Computed values

With HSE, we obtain for Nb2C (P-3m1) a V/N of 14 Å³ per atom.